First-principles data

PBE+D3(BJ) run on InVSe4 [Pmn21], +1.6% biaxial strain in the (001) plane, other dimensions held finished: average distance from each atom to its closest neighbor = 2.524 Å, d_min(V–first shell) = 2.415 Å, maximum first-shell bond length around vanadium = 2.550 Å
DFT-PBE run on WTiO4 [I-4m2], +2% biaxial strain in the (001) plane, other dimensions held finished: average distance from each atom to its closest neighbor = 2.008 Å, d_min(W–first shell) = 2.006 Å, maximum first-shell bond length around tungsten = 2.038 Å
DFT-PBEsol run on delafossite CuInO2 [R-3m], +1.6% biaxial strain in the (11-20) plane, other dimensions held finished: average distance from each atom to its closest neighbor = 1.938 Å, d_min(In–first shell) = 2.204 Å, maximum first-shell bond length around indium = 2.219 Å
DFT-PBEsol run on Hg4SSe2Te [P3m1, no. 156], on the lattice of Cd4SSe2Te finished: average distance from each atom to its closest neighbor = 2.616 Å, average Hg-site bond length (4 nearest neighbors) = 2.654 Å
DFT-PBE run on CaCu5 [F-43m, no. 216], on the lattice of CaAu5 finished: average distance from each atom to its closest neighbor = 2.901 Å, Cu-site bond distance averaged over the first neighbor shell = 2.984 Å
DFT-PBEsol run on ThPd4Al8 [I4/mmm, no. 139], on the lattice of ThCu4Al8 finished: average distance from each atom to its closest neighbor = 2.624 Å, average Pd-site bond length (10 nearest neighbors) = 2.617 Å
DFT-PBEsol run on Pb3LaTa3O12 [R3m], +2% uniaxial strain along [0001], other dimensions held finished: average distance from each atom to its closest neighbor = 2.070 Å, d_min(Pb–first shell) = 2.440 Å, maximum first-shell bond length around lead = 3.067 Å
DFT-PBEsol run on SnNbH4 [R-3m, no. 166], on the lattice of TiNbH4 finished: average distance from each atom to its closest neighbor = 1.889 Å, average Sn-site bond length (8 nearest neighbors) = 2.132 Å
DFT-PBEsol run on TiHfO4 [F-43m, no. 216], +1% biaxial strain in the (001) plane, other dimensions held finished: average distance from each atom to its closest neighbor = 1.837 Å, d_min(Hf–first shell) = 1.943 Å, maximum first-shell bond length around hafnium = 1.943 Å
PBE+D3(BJ) run on Mo4S3Se2Te3 [Pm, no. 6], +3% biaxial strain in the (001) plane, other dimensions held finished: average distance from each atom to its closest neighbor = 2.513 Å, d_min(S–first shell) = 2.400 Å, maximum first-shell bond length around sulfur = 2.446 Å
DFT-PBE run on Li5Nb4O8 [F-43m, no. 216], on the lattice of Li5V4O8 (remark: doubtful: a control may not isolate what it is meant to, or may not be quite as described) finished: average distance from each atom to its closest neighbor = 1.916 Å, average Nb-site bond length (6 nearest neighbors) = 2.159 Å
DFT-PBEsol run on La4Pd3O10 [I4/mmm, no. 139], on the lattice of La4Ni3O10 finished: average distance from each atom to its closest neighbor = 2.065 Å, average Pd-site bond length (6 nearest neighbors) = 1.952 Å
DFT-PBE run on HfMo2C2Si [P3m1, no. 156], on the lattice of HfTa2C2Si finished: average distance from each atom to its closest neighbor = 2.279 Å, Mo-site bond distance averaged over the first neighbor shell = 2.203 Å
DFT (LDA) run on Mo3Mn3IrPt [Pm], +4.5% biaxial strain in the (001) plane, other dimensions held finished: average distance from each atom to its closest neighbor = 2.541 Å, d_min(Mo–first shell) = 2.467 Å, maximum first-shell bond length around molybdenum = 3.112 Å
DFT-PBEsol run on NiBr2, two-dimensional crystal, +2% uniaxial strain in its plane, at right angles to a shortest lattice vector finished: average distance from each atom to its closest neighbor = 2.497 Å, distance between the outermost atomic planes = 2.743 Å, d_min(Ni–first shell) = 2.497 Å, maximum first-shell bond length around nickel = 2.522 Å, resulting in-plane strain in the transverse direction = -0.523 %
DFT-PBE run on VO2 [P42/mnm, no. 136], on the lattice of SnO2 finished: average distance from each atom to its closest neighbor = 2.053 Å, average V-site bond length (6 nearest neighbors) = 2.088 Å
DFT-PBE run on Zn2SSe [P-4m2], +1.5% biaxial strain in the (001) plane, other dimensions held finished: average distance from each atom to its closest neighbor = 2.425 Å, d_min(Se–first shell) = 2.488 Å, maximum first-shell bond length around selenium = 2.488 Å
PBE+D3(BJ) run on NbWS3Se [P3m1, no. 156], +2.4% biaxial strain in the (0001) plane, other dimensions held finished: average distance from each atom to its closest neighbor = 2.474 Å, d_min(Se–first shell) = 2.556 Å, maximum first-shell bond length around selenium = 2.556 Å
DFT-PBEsol run on MgPd [Pm-3m, no. 221], on the lattice of MgAg finished: average distance from each atom to its closest neighbor = 2.842 Å, average Pd-site bond length (8 nearest neighbors) = 2.842 Å
DFT-PBEsol run on CoPtSi4 [I41/amd, no. 141], on the lattice of CoNiSi4 finished: average distance from each atom to its closest neighbor = 2.262 Å, average Pt-site bond length (8 nearest neighbors) = 2.386 Å
DFT-PBEsol run on BiSbS3, two-dimensional crystal, +2.4% biaxial strain in its plane finished: average distance from each atom to its closest neighbor = 2.552 Å, distance between the outermost atomic planes = 6.441 Å, d_min(S–first shell) = 2.474 Å, maximum first-shell bond length around sulfur = 2.662 Å
DFT-PBE run on AlB2-type TaB2, +1.12% shear strain between [11-20] and [1-100] finished: average distance from each atom to its closest neighbor = 2.000 Å, d_min(Ta–first shell) = 2.438 Å, maximum first-shell bond length around tantalum = 2.450 Å
DFT-PBEsol run on rhombohedral Ba2BiTaO6, +3% biaxial strain in the (10-10) plane, other dimensions held finished: average distance from each atom to its closest neighbor = 2.207 Å, d_min(Ta–first shell) = 2.013 Å, maximum first-shell bond length around tantalum = 2.023 Å
DFT-PBE run on Zn2SiO4 [I-42d, no. 122], +6.75% shear strain between [110] and [001] finished: average distance from each atom to its closest neighbor = 1.745 Å, d_min(Zn–first shell) = 1.967 Å, maximum first-shell bond length around zinc = 2.039 Å
DFT-PBE run on L12 Pd3Sn [Pm-3m], on the lattice of Pd3Ga finished: average distance from each atom to its closest neighbor = 2.773 Å, average Sn-site bond length (12 nearest neighbors) = 2.773 Å
DFT-PBE run on fluorite-type GeO2 finished: average distance from each atom to its closest neighbor = 2.087 Å, lattice constant a = 4.820 Å, shortest Ge nearest-neighbor distance = 2.087 Å
PBE+D3(BJ) run on ScTe2Sb3Se [R3m, no. 160], on the lattice of ScTe2Bi3Se finished: average distance from each atom to its closest neighbor = 2.924 Å, Sb-site bond distance averaged over the first neighbor shell = 3.376 Å
DFT-PBE run on GdInN2 [R-3m, no. 166], +3% biaxial strain in the (0001) plane, other dimensions held finished: average distance from each atom to its closest neighbor = 2.474 Å, d_min(N–first shell) = 2.473 Å, maximum first-shell bond length around nitrogen = 2.478 Å
DFT-PBEsol run on Sc4AlN5 [R-3m, no. 166], +2.4% uniaxial strain along [0001], other dimensions held finished: average distance from each atom to its closest neighbor = 2.206 Å, d_min(N–first shell) = 2.134 Å, maximum first-shell bond length around nitrogen = 2.238 Å
DFT-PBE run on Li3PS4 [I-42m], +1.5% biaxial strain in the (110) plane, other dimensions held finished: average distance from each atom to its closest neighbor = 2.226 Å, d_min(Li–first shell) = 2.441 Å, maximum first-shell bond length around lithium = 2.602 Å
DFT-PBEsol run on LaTi2S4I [P4/mmm, no. 123], on the lattice of YTi2S4I finished: average distance from each atom to its closest neighbor = 2.445 Å, average La-site bond length (8 nearest neighbors) = 2.905 Å
DFT-PBE run on InAl2As3 [P3m1, no. 156], on the lattice of InAl2P3 finished: average distance from each atom to its closest neighbor = 2.414 Å, average As-site bond length (4 nearest neighbors) = 2.451 Å